DFT results

- FeAsO$_4$ (iron(III) arsenate) (No. 2), neutral O vacancy (V$_\text{O}$) (site 2 of 4), 36-atom cell, from the pure elements: HSE E$_{form}$ 2.63 eV
- FrAgS (No. 63), neutral Fr vacancy (V$_\text{Fr}$), 24-atom cell, from the pure elements: GAM (remark: doubtful: it includes the strain energy of another functional's geometry) E$_{form}$ 2.16 eV
- La4NP2Bi (Cmcm), neutral P vacancy, 32-atom cell, from the pure elements: r²SCAN E$_{form}$ 3.85 eV
- VMoPt$_{14}$ (No. 123), neutral Pt vacancy (Vac$_\text{Pt}$) (site 1 of 5), 32-atom cell, from the pure elements: HSE (remark: doubtful: it includes the strain energy of another functional's geometry) E$_{form}$ 1.36 eV
- Mg$_5$AgZn$_2$ (No. 69), neutral interstitial O atom (O$_\text{i}$), 32-atom cell, from the pure elements: HSE (remark: doubtful: it includes the strain energy of another functional's geometry) E$_{form}$ -3.45 eV
- In$_2$BPAs$_2$ (No. 44), neutral P interstitial (P$_\text{i}$), 30-atom cell, from the pure elements: PET-MAD-S 1.6 (machine-learned potential) E$_{form}$ -1.07 eV
- SrIr$_2$Si$_2$ (No. 139), neutral interstitial N atom (N$_\text{i}$), 25-atom cell, from the pure elements: r²SCAN E$_{form}$ -1.76 eV
- Y$_3$GaSi$_3$ (No. 44), neutral Si vacancy (V$_\text{Si}$) (9-fold site), 35-atom cell, from the pure elements: r²SCAN E$_{form}$ 2.06 eV
- Sn$_2$Ge$_3$SeTe$_4$ (No. 8), neutral Ge vacancy (V$_\text{Ge}$) (site 3 of 3), 30-atom cell, from the pure elements: HSE (remark: doubtful: it includes the strain energy of another functional's geometry) E$_{form}$ 0.45 eV
- CaLa$_2$Zn (No. 99), neutral La on the Ca site (La$_\text{Ca}$), 32-atom cell, from the pure elements: GGA-PBEsol E$_{form}$ -0.16 eV
- Y$_6$BiAs$_2$S$_3$ (No. 2), neutral S vacancy (V$_\text{S}$) (site 1 of 2), 36-atom cell, from the pure elements: PET-MAD-S 1.6 (machine-learned potential) E$_{form}$ 4.50 eV
- ZrNb2C3 (Immm), neutral C vacancy (site 1 of 2), 30-atom cell, from the pure elements: r²SCAN E$_{form}$ 0.33 eV
- CaCu$_3$Sn$_4$O$_{12}$ (No. 204), neutral Sn vacancy (V$_\text{Sn}$), 40-atom cell, from the pure elements: GGA-PBEsol E$_{form}$ 6.20 eV
- CdHg$_7$S$_3$Te$_5$ (No. 1), neutral Hg vacancy (V$_\text{Hg}$) (site 4 of 7), 32-atom cell, from the pure elements: GGA-PBEsol E$_{form}$ 1.64 eV
- WMo5N3 (P3m1), neutral N vacancy (site 1 of 3), 36-atom cell, from the pure elements: r²SCAN E$_{form}$ 1.59 eV
- La$_4$Sb$_3$O$_4$ (No. 5), neutral La vacancy (V$_\text{La}$) (site 2 of 3), 33-atom cell, from the pure elements: r²SCAN E$_{form}$ 6.59 eV